Simulation summary

At the r2SCAN-D4//ωB97X-D3(BJ) level, the gas-phase ligand exchange Rh(EtCp)(CO)2 + Al(CH3)3 → Rh(CH3)(CO)2 + Al(EtCp)(CH3)2 (remark: not checked against measurements) shows a ΔHr(T = 298 K) of 153.3 kJ/mol.

According to PW6B95-D3(BJ)//ωB97X-D3(BJ), the gas-phase ligand exchange Rh(C2H4)2(acac) + GeH4 → RhH(C2H4)2 + GeH3OC(CH3)(CHC(CH3)(O)) (acac: acetylacetonate) (remark: not checked against measurements) has a ΔHr(T = 298 K) of 149.2 kJ/mol.